Task: estimate the HSE06 on r2SCAN geometries result for an O atom (neighbours Ga at 1.92 Å (which has 4 O), In at 2.19 Å (3 O), In at 2.34 Å (5 O), In at 2.40 Å (6 O); 2.75 Å from the defect) at an O vacancy holding one H (charge 0; as H on metal; the missing O was bonded to 2 In and 2 Zn; nearest metals Zn at 1.9 Å, In at 2.0 Å, In at 2.5 Å, Zn at 2.8 Å and In at 3.5 Å) in amorphous InGaZnO4 (cooled at 270 K/ps) (remark: not checked against measurements; a learned potential made the glass; this form is never the stable one in HSE06).
Answer: isotropic ¹⁷O hyperfine coupling -30.9 MHz, principal ¹⁷O hyperfine value (smallest in size) -20.2 MHz, principal ¹⁷O hyperfine value (middle in size) -20.4 MHz and principal ¹⁷O hyperfine value (largest in size) -52.1 MHz